DFT results

hydrolysis of the Al–O bond in the Al2O3 cluster model Al(OH)2(H2O)-OAl(OH)2(H2O) by H2O in aqueous solution (+3 explicit H2O, pure H2O, hydrolysis) was studied in ωB97M-V/C-PCM//B3LYP-D4 (remark: this method missed its lab check; the metal has fewer neighbors than in many solids, so may react far more easily than its film; the metal may hold too few waters; ωB97M-V's barriers on metals are below measured ones; forms with a further bridge, which can be much lower, were left out), where its largest free energy barrier at 25 °C measured from the reactants or any preceding minimum equals 30.9 kJ/mol and its log10 k (Eyring, per bond, k in s⁻¹, 25 °C, pure water) equals 7.4.